DFT results

With DFT (r2SCAN), we obtain for Mg2Ir5B2As [#127] (at the r2SCAN equilibrium geometry) a product ρλ of resistivity and mean free path (constant mean free path, along a) of 30.4 ×10⁻¹⁶ Ω m², a product ρλ of resistivity and mean free path (constant mean free path, along c) of 9.10 ×10⁻¹⁶ Ω m² and a product ρλ of resistivity and mean free path (constant mean free path, from the conductivity's mean over directions) of 17.1 ×10⁻¹⁶ Ω m².
Calculations on CH3CH(CH2)NC* → CH3C(CH2)NC* + H* on Ni(111) with rev-vdW-DF2 (remark: not checked against measurements) yield a reaction energy (each species adsorbed separately) of -0.30 eV.
With LAK on r2SCAN geometries, we obtain for a Ga atom (bonded to 4 O; 2.52 Å from the defect) at interstitial H (charge -1; as a hydroxyl; nearest metals Ga at 2.5 Å, Ga at 2.6 Å, Ga at 2.9 Å, Ga at 3.0 Å and Zn at 3.2 Å) in amorphous In-Ga-Zn oxide (In:Ga:Zn = 1:2:1) (remark: such values missed their lab check; a learned potential made the glass; metals trap two of the electrons, and in HSE06 such forms are almost never as stable as charge +1) a quadrupole coupling C_Q of ⁷¹Ga of 17.1 MHz.
Calculations on a Zn atom (neighbours O at 1.88, 1.94 and 2.04 Å; nearest metal Ga at 3.00 Å; 1.89 Å from the defect) with the most spin in its sphere at an O vacancy (charge +1; the missing O was bonded to 4 Zn; nearest metals Zn at 1.9 Å, Zn at 2.0 Å, Zn at 2.3 Å, Zn at 2.5 Å and Zn at 2.6 Å) in In-Ga-Zn oxide (amorphous, 1:3:6 metal atomic ratio) with LAK on r2SCAN geometries (remark: a learned potential made the glass; it may ionize in a larger cell; this form is never the stable one in HSE06) yield a net s spin on the atom (in its PAW sphere) of 0.038 electrons, a net p spin on the atom (in its PAW sphere) of 0.038 electrons and a net d spin on the atom (in its PAW sphere) of 0.014 electrons.